{"compound": "NiSeBr", "space_group": "C2/m", "method": "r2SCAN+rVV10", "Ni-site bond length averaged over the 4 nearest neighbours [Å]": 2.325}
{"compound": "NiTaF6", "space_group": "C2/m", "method": "r2SCAN+rVV10", "Ni-site bond length averaged over the 4 nearest neighbours [Å]": 1.995}
{"compound": "RbNiSe2", "space_group": "C2/c", "method": "GGA-PBEsol", "Ni-site bond length averaged over the 4 nearest neighbours [Å]": 2.283}